Compound	Space group	Case	Theory	Computed energy gap Eg of the pristine crystal (no fault) [eV]
Ge (germanium)	P63/mmc	(0001) I3 (T2) stacking fault, repeated every 53 Å	HSE06 on r²SCAN geometries	0.397